ωB97M-V/SMD//B3LYP-D4 with no outer waters gives the aqueous conversion of [La(C2H4NO2)(OH)(H2O)7]⁺ (tricapped trigonal prismatic, singlet, ligand bound by 1 carboxyl O) to [La(C2H4NO2)(OH)(H2O)3]⁺ (octahedral, singlet, ligand bound by 1 amine N and 1 carboxyl O) (balanced by liquid water; ligand, in any protonation state: glycinate) (remark: not checked against measurements) a standard Gibbs energy difference (products − reactants) at 25 °C of -12.0 kJ mol⁻¹. PBE0-D3(BJ)/SMD//B3LYP-D4 with no outer waters predicts that the aqueous conversion of [Ti(C6H6O7)(OH)(H2O)2] (distorted octahedral, doublet, ligand bound by 1 alcohol OH and 2 carboxyl O, protonated at carboxyl O and coordinated alcohol O) to [Ti(C6H5O7)(H2O)3] (octahedral, doublet, ligand bound by 1 alcohol O and 2 carboxyl O, protonated at carboxyl O) (balanced by liquid water; ligand, in any protonation state: citrate) (remark: not checked against measurements) has a standard Gibbs energy difference (products − reactants) at 25 °C of -5.6 kJ mol⁻¹. ωB97M-V/SMD//B3LYP-D4 with 12 explicit outer waters and a learned potential's vibrations predicts that the aqueous conversion of [Sc(C3H2O4)(OH)(H2O)4] (pentagonal bipyramidal, singlet, ligand bound by 2 carboxyl O) to [Sc(C3H2O4)(OH)(H2O)3] (octahedral, singlet, ligand bound by 2 carboxyl O) (balanced by liquid water; ligand, in any protonation state: malonate) (remark: not checked against measurements; unsure by about 10 kJ/mol) has a standard Gibbs energy difference (products − reactants) at 25 °C of 1.0 kJ mol⁻¹. PBE0-D3(BJ)/SMD//B3LYP-D4 with no outer waters predicts that the aqueous conversion of [Ge(C2H2O3)(OH)4]²⁻ (octahedral, singlet, ligand bound by 1 alcohol O and 1 carboxyl O) to [Ge(C2H2O3)(OH)4]²⁻ (trigonal bipyramidal, singlet, ligand bound by 1 alcohol O) (ligand, in any protonation state: glycolate) (remark: not checked against measurements) has a standard Gibbs energy difference (products − reactants) at 25 °C of 9.1 kJ mol⁻¹. r²SCAN-D4/SMD//B3LYP-D4 with no outer waters gives the aqueous conversion of [Zr(C2O4)(OH)(H2O)4]⁺ (pentagonal bipyramidal, singlet, ligand bound by 2 carboxyl O) to [Zr(C2O4)(OH)(H2O)5]⁺ (dodecahedral, singlet, ligand bound by 2 carboxyl O) (balanced by liquid water; ligand, in any protonation state: oxalate) (remark: not checked against measurements) a standard Gibbs energy difference (products − reactants) at 25 °C of 11.5 kJ mol⁻¹. ωB97M-V/SMD//B3LYP-D4 with no outer waters predicts that the aqueous conversion of [Pb(C2H5O7P2)(H2O)3]⁻ (roughly square pyramidal, singlet, ligand bound by 2 phosphoryl O, protonated at alcohol O and phosphoryl O) to [Pb(C2H5O7P2)]⁻ (trigonal pyramidal, singlet, ligand bound by 3 phosphoryl O, protonated at alcohol O and phosphoryl O) (balanced by liquid water; ligand, in any protonation state: 1-hydroxyethane-1,1-diphosphonate) (remark: not checked against measurements) has a standard Gibbs energy difference (products − reactants) at 25 °C of -25.6 kJ mol⁻¹. r²SCAN-D4/SMD//B3LYP-D4 with no outer waters predicts that the aqueous conversion of [Pd(C2H6NO)(H2O)2]⁺ (square planar, singlet, ligand bound by 1 alcohol O and 1 amine N) to [Pd(C2H7NO)(OH)(H2O)]⁺ (square planar, singlet, ligand bound by 1 alcohol OH and 1 amine N, protonated at coordinated alcohol O) (balanced by liquid water; ligand, in any protonation state: ethanolamine) (remark: not checked against measurements) has a standard Gibbs energy difference (products − reactants) at 25 °C of 8.3 kJ mol⁻¹. PBE0-D3(BJ)/SMD//B3LYP-D4 with no outer waters gives the aqueous conversion of [Pb(C2H3N3)2(H2O)3]²⁺ (roughly square pyramidal, singlet, ligand bound by 2 ring N, protonated at ring N ×2) to [Pb(C2H3N3)2(H2O)2]²⁺ (seesaw, singlet, ligand bound by 2 ring N, protonated at ring N ×2) (balanced by liquid water; ligand, in any protonation state: 1,2,4-triazole) (remark: not checked against measurements) a standard Gibbs energy difference (products − reactants) at 25 °C of -3.9 kJ mol⁻¹. r²SCAN-D4/SMD//B3LYP-D4 with no outer waters predicts that the aqueous conversion of [Hg(C2H3O2)(OH)(H2O)2] (distorted seesaw, singlet, ligand bound by 1 carboxyl O) to [Hg(C2H3O2)(OH)(H2O)] (T-shaped, singlet, ligand bound by 1 carboxyl O) (balanced by liquid water; ligand, in any protonation state: acetate) (remark: not checked against measurements) has a standard Gibbs energy difference (products − reactants) at 25 °C of -7.0 kJ mol⁻¹. LC-ωPBE-D3(BJ)/SMD//B3LYP-D4 with no outer waters predicts that the aqueous conversion of [Bi(C2H4NO2)(OH)(H2O)3]⁺ (pentagonal pyramidal, singlet, ligand bound by 1 amine N and 1 carboxyl O) to [Bi(C2H4NO2)(OH)(H2O)]⁺ (seesaw, singlet, ligand bound by 1 amine N and 1 carboxyl O) (balanced by liquid water; ligand, in any protonation state: glycinate) (remark: not checked against measurements) has a standard Gibbs energy difference (products − reactants) at 25 °C of -6.4 kJ mol⁻¹. ωB97M-V/SMD//B3LYP-D4 with no outer waters predicts that the aqueous conversion of [MoO(C2O4)(OH)(H2O)2] (distorted octahedral, doublet, ligand bound by 2 carboxyl O) to [MoO(C2O4)(OH)(H2O)] (trigonal bipyramidal, doublet, ligand bound by 2 carboxyl O) (balanced by liquid water; ligand, in any protonation state: oxalate) (remark: not checked against measurements) has a standard Gibbs energy difference (products − reactants) at 25 °C of 8.7 kJ mol⁻¹. ωB97M-V/SMD//B3LYP-D4 with 12 explicit outer waters and a learned potential's vibrations gives the aqueous conversion of [MoO2(C2HO4)(C2H2O4)(C2O4)]⁻ (octahedral, singlet, ligand bound by 4 carboxyl O, protonated at carboxyl O ×3) to [MoO2(C2HO4)3(H2O)]⁻ (octahedral, singlet, ligand bound by 3 carboxyl O, protonated at carboxyl O ×3) (balanced by liquid water; ligand, in any protonation state: oxalate) (remark: not checked against measurements; unsure by about 10 kJ/mol) a standard Gibbs energy difference (products − reactants) at 25 °C of 10.0 kJ mol⁻¹. PBE0-D3(BJ)/SMD//B3LYP-D4 with no outer waters predicts that the aqueous conversion of [AsO2(C2O4)(OH)]²⁻ (distorted tetrahedral, singlet, ligand bound by 1 carboxyl O) to [As(C2O4)(OH)5]²⁻ (octahedral, singlet, ligand bound by 1 carboxyl O) (balanced by liquid water; ligand, in any protonation state: oxalate) (remark: not checked against measurements) has a standard Gibbs energy difference (products − reactants) at 25 °C of 25.8 kJ mol⁻¹. ωB97M-V/SMD//B3LYP-D4 with no outer waters gives the aqueous conversion of [Sc(HSO4)(H2O)6]²⁺ (capped octahedral, singlet, ligand bound by 1 sulfuryl O, protonated at sulfuryl O) to [Sc(HSO4)(H2O)7]²⁺ (dodecahedral, singlet, ligand bound by 1 sulfuryl O, protonated at sulfuryl O) (balanced by liquid water; ligand, in any protonation state: sulfate) (remark: not checked against measurements) a standard Gibbs energy difference (products − reactants) at 25 °C of 3.5 kJ mol⁻¹. r²SCAN-D4/SMD//B3LYP-D4 with no outer waters predicts that the aqueous conversion of [Sn(SO4)2]²⁻ (distorted pyramidal, with the ion at the apex, singlet, ligand bound by 4 sulfuryl O) to [Sn(SO4)2(H2O)]²⁻ (seesaw, singlet, ligand bound by 3 sulfuryl O) (balanced by liquid water; ligand, in any protonation state: sulfate) (remark: not checked against measurements) has a standard Gibbs energy difference (products − reactants) at 25 °C of -1.6 kJ mol⁻¹. ωB97M-V/SMD//B3LYP-D4 with no outer waters gives the aqueous conversion of [WO(C6H4O2)(C6H5O2)2] (distorted octahedral, singlet, ligand bound by 4 phenolic O and 1 phenolic OH, protonated at coordinated phenolic O and phenolic O) to [WO(C6H4O2)(C6H5O2)2(H2O)] (octahedral, singlet, ligand bound by 4 phenolic O, protonated at phenolic O ×2) (balanced by liquid water; ligand, in any protonation state: catecholate) (remark: not checked against measurements) a standard Gibbs energy difference (products − reactants) at 25 °C of 15.7 kJ mol⁻¹. PBE0-D3(BJ)/SMD//B3LYP-D4 with no outer waters gives the aqueous conversion of [CeBr(H2O)8]³⁺ (tricapped trigonal prismatic, singlet) to [CeBr(H2O)7]³⁺ (square antiprismatic, singlet) (equation balanced using liquid H2O) (remark: not checked against measurements) a standard Gibbs energy difference (products − reactants) at 25 °C of -3.0 kJ mol⁻¹. ωB97M-V/SMD//B3LYP-D4 with no outer waters predicts that the aqueous conversion of [Hg(C2HO4)(H2O)5]⁺ (octahedral, singlet, ligand bound by 1 carboxyl O, protonated at carboxyl O) to [Hg(C2HO4)(H2O)4]⁺ (trigonal bipyramidal, singlet, ligand bound by 1 carboxyl O, protonated at carboxyl O) (balanced by liquid water; ligand, in any protonation state: oxalate) (remark: not checked against measurements) has a standard Gibbs energy difference (products − reactants) at 25 °C of 10.6 kJ mol⁻¹. r²SCAN-D4/SMD//B3LYP-D4 with no outer waters predicts that the aqueous conversion of [La(HO2)2(OH)(H2O)3] (roughly dodecahedral, singlet, ligand bound by 2 O and 2 OH, protonated at coordinated O ×2) to [La(HO2)2(OH)(H2O)4] (dodecahedral, singlet, ligand bound by 2 O and 1 OH, protonated at O and coordinated O) (balanced by liquid water; ligand, in any protonation state: peroxide) (remark: not checked against measurements) has a standard Gibbs energy difference (products − reactants) at 25 °C of 15.1 kJ mol⁻¹. ωB97M-V/SMD//B3LYP-D4 with no outer waters gives the aqueous conversion of [Sc(C6H4O2)(H2O)4]⁺ (octahedral, singlet, ligand bound by 2 phenolic O) to [Sc(C6H4O2)(H2O)5]⁺ (pentagonal bipyramidal, singlet, ligand bound by 2 phenolic O) (balanced by liquid water; ligand, in any protonation state: catecholate) (remark: not checked against measurements) a standard Gibbs energy difference (products − reactants) at 25 °C of 5.1 kJ mol⁻¹. PBE0-D3(BJ)/SMD//B3LYP-D4 with no outer waters gives the aqueous conversion of [La(C4H5O6)(H2O)7]²⁺ (square antiprismatic, singlet, ligand bound by 1 carboxyl O, protonated at alcohol O ×2 and carboxyl O) to [La(C4H5O6)(H2O)5]²⁺ (square antiprismatic, singlet, ligand bound by 2 alcohol OH and 1 carboxyl O, protonated at carboxyl O and coordinated alcohol O ×2) (balanced by liquid water; ligand, in any protonation state: L-tartrate) (remark: not checked against measurements) a standard Gibbs energy difference (products − reactants) at 25 °C of -0.1 kJ mol⁻¹. LC-ωPBE-D3(BJ)/SMD//B3LYP-D4 with no outer waters predicts that the aqueous conversion of [Sn(C2H3O2)2(H2O)2] (distorted seesaw, singlet, ligand bound by 2 carboxyl O) to [Sn(C2H3O2)2] (pyramidal, with the ion at the apex, singlet, ligand bound by 4 carboxyl O) (balanced by liquid water; ligand, in any protonation state: acetate) (remark: not checked against measurements) has a standard Gibbs energy difference (products − reactants) at 25 °C of -17.6 kJ mol⁻¹. ωB97M-V/SMD//B3LYP-D4 with 12 explicit outer waters and a learned potential's vibrations predicts that the aqueous conversion of [Ce(C2H4NO2)3(H2O)3] (capped square antiprismatic, doublet, ligand bound by 3 amine N and 3 carboxyl O) to [Ce(C2H4NO2)3(H2O)2] (dodecahedral, doublet, ligand bound by 3 amine N and 3 carboxyl O) (balanced by liquid water; ligand, in any protonation state: glycinate) (remark: not checked against measurements; unsure by about 10 kJ/mol) has a standard Gibbs energy difference (products − reactants) at 25 °C of 11.0 kJ mol⁻¹. LC-ωPBE-D3(BJ)/SMD//B3LYP-D4 with no outer waters gives the aqueous conversion of [Ce(C6H5O7)(OH)(H2O)4]⁻ (distorted dodecahedral, doublet, ligand bound by 1 alcohol OH and 2 carboxyl O, protonated at coordinated alcohol O) to [Ce(C6H5O7)(OH)(H2O)2]⁻ (octahedral, doublet, ligand bound by 1 alcohol OH and 2 carboxyl O, protonated at coordinated alcohol O) (balanced by liquid water; ligand, in any protonation state: citrate) (remark: not checked against measurements) a standard Gibbs energy difference (products − reactants) at 25 °C of -10.3 kJ mol⁻¹. PBE0-D3(BJ)/SMD//B3LYP-D4 with no outer waters gives the aqueous conversion of [Ca(C2HO4)(H2O)6]⁺ (dodecahedral, singlet, ligand bound by 2 carboxyl O, protonated at carboxyl O) to [Ca(C2HO4)(H2O)5]⁺ (pentagonal bipyramidal, singlet, ligand bound by 2 carboxyl O, protonated at carboxyl O) (balanced by liquid water; ligand, in any protonation state: oxalate) (remark: not checked against measurements) a standard Gibbs energy difference (products − reactants) at 25 °C of -4.4 kJ mol⁻¹. LC-ωPBE-D3(BJ)/SMD//B3LYP-D4 with no outer waters gives the aqueous conversion of [Cu(C2H4NO2)(H2O)] (distorted T-shaped, singlet, ligand bound by 1 O on N and 1 carbonyl O, protonated at amide N) to [Cu(C2H4NO2)(H2O)] (linear, singlet, ligand bound by 1 amide N, protonated at O on N) (ligand, in any protonation state: acetohydroxamate) (remark: not checked against measurements) a standard Gibbs energy difference (products − reactants) at 25 °C of -2.3 kJ mol⁻¹. PBE0-D3(BJ)/SMD//B3LYP-D4 with no outer waters predicts that the aqueous conversion of [ScF3(OH)(H2O)2]⁻ (distorted octahedral, singlet) to [ScF3(OH)]⁻ (tetrahedral, singlet) (equation balanced using liquid H2O) (remark: not checked against measurements) has a standard Gibbs energy difference (products − reactants) at 25 °C of -2.0 kJ mol⁻¹. r²SCAN-D4/SMD//B3LYP-D4 with no outer waters gives the aqueous conversion of [MoO(NO3)(OH)2(H2O)2] (distorted octahedral, doublet, ligand bound by 1 O) to [MoO(NO3)(OH)2(H2O)] (octahedral, doublet, ligand bound by 2 O) (balanced by liquid water; ligand, in any protonation state: nitrate) (remark: not checked against measurements) a standard Gibbs energy difference (products − reactants) at 25 °C of -5.1 kJ mol⁻¹. r²SCAN-D4/SMD//B3LYP-D4 with no outer waters gives the aqueous conversion of [Fe(C3H3O4)(H2O)5]⁺ (octahedral, quintet, ligand bound by 1 carboxyl O, protonated at carboxyl O) to [Fe(C3H3O4)(H2O)4]⁺ (octahedral, quintet, ligand bound by 2 carboxyl O, protonated at carboxyl O) (balanced by liquid water; ligand, in any protonation state: malonate) (remark: not checked against measurements) a standard Gibbs energy difference (products − reactants) at 25 °C of -3.5 kJ mol⁻¹. LC-ωPBE-D3(BJ)/SMD//B3LYP-D4 with no outer waters predicts that the aqueous conversion of [Ta(C6H12NO3)(OH)2] (distorted octahedral, singlet, ligand bound by 3 alcohol O and 1 amine N) to [Ta(C6H12NO3)(OH)2(H2O)] (pentagonal bipyramidal, singlet, ligand bound by 3 alcohol O and 1 amine N) (balanced by liquid water; ligand, in any protonation state: triethanolamine) (remark: not checked against measurements) has a standard Gibbs energy difference (products − reactants) at 25 °C of 30.0 kJ mol⁻¹. LC-ωPBE-D3(BJ)/SMD//B3LYP-D4 with no outer waters gives the aqueous conversion of [Te(HO2)2(OH)2(H2O)] (distorted square pyramidal, singlet, ligand bound by 2 O, protonated at O ×2) to [Te(HO2)2(OH)2] (seesaw, singlet, ligand bound by 2 O, protonated at O ×2) (balanced by liquid water; ligand, in any protonation state: peroxide) (remark: not checked against measurements) a standard Gibbs energy difference (products − reactants) at 25 °C of -9.5 kJ mol⁻¹. r²SCAN-D4/SMD//B3LYP-D4 with no outer waters gives the aqueous conversion of [WOCl2(OH)2(H2O)]⁻ (distorted octahedral, doublet) to [WOCl2(OH)2]⁻ (trigonal bipyramidal, doublet) (balanced by liquid water) (remark: not checked against measurements) a standard Gibbs energy difference (products − reactants) at 25 °C of 3.1 kJ mol⁻¹.